According to the study of a defect (r2SCAN, against HSE06's band edges), the point defect H_{i} in Be2PoTe (P-4m2) has a ΔE_f of the defect at midgap under optimal growth conditions for its formation of 1.71 eV.
At the DD-r2SCANH with spin-orbit coupling level, AlAsSe3 (C2/m) shows an E_g^dir − E_g (DD-r2SCANH) of 0.31 eV.
According to r2SCAN, VO(AsO4) (P4/n) has a r2SCAN electronic dielectric constant of 4.57.
According to r2SCAN+rVV10, Na7TlCl8 (R-3m) has a shear modulus of 16 GPa and a Young's modulus of elasticity of 41 GPa.